According to r2SCAN, Ga3Al3AsP5 [Cm, No. 8] has a density of 3.459 g/cm³, an average nearest-neighbor distance ⟨dNN⟩ of 2.372 Å, a lattice parameter along the a axis of 6.737 Å, a b-axis length of 11.66 Å, a length of lattice vector c of 6.737 Å and a lattice parameter β (conventional cell) of 109.5 deg. According to r2SCAN, a (010)-oriented surface of Sr2PdO3 [Immm, No. 71] (7.9 Å film) has an electron affinity χ of 3.02 eV. According to r2SCAN, Pb substituting for Sn (site 3 of 4) in Au3Cu5Sn8 [P2/m] (1 in 16) has a substitution energy E_sub of 0.23 eV. At the PBEsol+U level, Mn-site Sb in MnSe (manganese selenide) [R-3m, No. 166] (1 in 14) shows a net spin magnetization integrated over the cell of 4.099 μ_B and a largest atomic spin magnetic moment of 4.544 μ_B. Experimentally, TiO2 (rutile, P42/mnm) has a mean surface energy of 2.2 J/m² (calorimetry). At the SevenNet-l3i5 (machine-learned potential) level, the (101) surface of rutile TiO2 [P42/mnm] (9.9 Å film) shows a surface formation energy of 0.86 J m-2. At the PBE level, a (11-20)-oriented surface of NiFe [P-6m2, No. 187] (3.7 Å film) shows a surface formation energy of 2.61 J m-2. According to AM05, HfZrCN [R-3m] has a N(E) within ~0.4 eV of EF of 0.232 states/eV per atom. According to AM05, the neutral H interstitial in TaWN2 [Pmm2, No. 25] (24-atom cell) has a N(E) within ~0.4 eV of EF of 0.384 states/eV per atom. At the PBE level, a neutral Tl-site vacancy in Ti6AlTlN2 [Fm-3m, No. 225] (40-atom cell, from the pure elements) shows a formation energy E_f of 1.74 eV. According to PET-MAD-S 1.6 (machine-learned potential), the (11-20) surface of θ-TaN [P-6m2] (5.9 Å film) has a surface formation energy of 3.30 J m-2. According to PBE, CsKAgSbCl6 [F-43m, No. 216] has an electron effective mass m* of 0.35 m0. According to PBEsol, Sn3SiGe4 [P-43m] has a N(E) within ~0.4 eV of EF of 0.053 states/eV per atom and a ΔH_mix relative to SiGe (F-43m) and SnGe (F-43m) of 27.50 meV atom⁻¹. In the lab, Be (P63/mmc) shows a work function of 4.98 eV (thermionic). At the PBEsol level, a (11-20)-oriented surface of Be (beryllium) [P63/mmc, No. 194] (3.4 Å film) shows a work function φ of 4.56 eV. According to r2SCAN, Na-site Ag (site 3 of 3) in Na3BiO4 [P2/c, No. 13] (1 in 12) has a lattice parameter along the a axis of 5.881 Å, a b-axis length of 6.657 Å, a length of lattice vector c of 5.684 Å, a doped-site bond distance d_avg, averaged over the 6 nearest neighbours of 2.457 Å and a relative change in mean atomic volume of 1.311 %. According to PBE, a neutral native C interstitial in SnSi5C6 [P3m1, No. 156] (36-atom cell) has a largest host-atom relaxation distance of 0.605 Å. According to PBEsol, LaNiZn [P31m, No. 157] has a N(E) within ~0.4 eV of EF of 0.681 states/eV per atom. At the LDA level, a 2D sheet of ScCl3 (scandium chloride) [R-3, No. 148] (1 layer) shows an ionization energy of 8.25 eV. At the PET-MAD-S 1.6 (machine-learned potential) level, a (10-10)-oriented surface of InBi (indium bismuthide) [P63/mmc, No. 194] (14.4 Å film) shows a surface formation energy of 0.40 J m-2. Experimentally, ZrO2 (monoclinic, P21/c) has a mean surface energy of 2.9 J/m² (surface enthalpy, hydrated surface, averaged over facets, calorimetry on nanoparticles). At the rigid-ion Morse (force field) level, the (010) surface of monoclinic ZrO2 [P21/c] (10.5 Å film) shows a surface formation energy of 3.87 J m-2. According to r2SCAN+rVV10, the (10-10) surface of WAs [P63mc] (10.5 Å film) has a N(E) within ~0.4 eV of EF of 0.440 states/eV per atom. According to PBEsol, a neutral Ta-site vacancy in ordered Ta0.5Nb0.5C [P4/mmm, No. 123] (32-atom cell, from the pure elements) (remark: doubtful) has a formation energy E_f of 4.77 eV. According to PBEsol, a (11-20)-oriented surface of CuCrS2 (copper chromium disulfide) [R3m, No. 160] (6.9 Å film) has a surface formation energy of 0.76 J m-2. According to AM05, a neutral Li-site vacancy (2-fold site) in Li6O2ClBr [P4/mmm, No. 123] (30-atom cell) has a calculated maximum gap around the Fermi energy of 4.647 eV and a calculated energy of the lowest unoccupied state relative to the highest occupied state of 0.000 eV. According to PBE, a (110)-oriented surface of NiIn4 [Ccce, No. 68] (11.1 Å film) has a calculated bandgap of 0.00 eV. At the LDA level, Ga-site Ge in calcite-type gallium borate [R-3c, No. 167] (1 in 8) shows a net spin magnetization integrated over the cell of 0.947 μ_B and a largest atomic spin magnetic moment of 0.323 μ_B. At the PBE level, NaLiTa2O6 [R3, No. 146] shows a lattice parameter along the a axis of 5.399 Å and a length of lattice vector c of 13.89 Å. According to LDA, a sheet of SnPt2S2Se4 [C2] (2 layers) has an electron affinity χ of 4.76 eV. At the LAK level, the (010) surface of GaAl2Sb3 [Imm2] (6.5 Å film) shows a calculated Eg^dir of 0.721 eV. According to r2SCAN, a neutral V-on-W antisite in WVSe4 [P-6m2] (24-atom cell) has a N(E) within ~0.4 eV of EF of 0.274 states/eV per atom, a near-EF spin polarization of -25.08 %, a net spin magnetization integrated over the cell of 4.502 μ_B and a largest atomic spin magnetic moment of 1.105 μ_B. As measured, bulk Ga2O3 (β, C2/m) has a smallest direct gap of 4.9 eV (ARPES). According to HSE06@PBE, a (100)-oriented surface of beta-gallium oxide (18.2 Å film) has a calculated Eg^dir of 3.652 eV. At the PBE level, the (110) surface of Fe3PtPd2 [P4/mmm] (5.8 Å film) shows a calculated bandgap of 0.00 eV. According to LDA+U, a (100)-oriented surface of CuV2O6 (copper metavanadate) [P-1, No. 2] (13.8 Å film) (remark: doubtful: it includes the strain energy of another functional's geometry) has a surface formation energy of 0.77 J m-2.